DFT results

r2SCAN+rVV10 gives a-AgTeS (atomic ratio Ag:Te:S = 12:71:17) (remark: a learned potential made the glass) a density of 5.798 g/cm3, an elastic modulus (E) of 24.6 GPa, a mean coordination number of 2.87, a mean bond distance of 2.771 angstrom and a ΔE_form of 0.0977 eV per atom.

r2SCAN with HSE06's shift gives a-Si–Ba–Al–O–N (30.4 at.% Si, 10.9 at.% Ba, 2.2 at.% Al, 19.8 at.% O and 36.8 at.% N) (remark: a learned potential made the glass) a computed band gap energy by the Tauc method of 4.00 eV and a refractive index (633 nm) of 1.888.